First-principles data

MoH2Cp2 adsorbed on Mo/N-terminated β-Mo2N(001)
functional: rev-vdW-DF2
remark: this method missed its lab check on binding energies
harmonic ΔG_ads at 200 °C, 10 Pa: -2.58 eV
harmonic ΔG_ads at 300 °C, 10 Pa: -2.28 eV
harmonic ΔG_ads at 400 °C, 10 Pa: -1.99 eV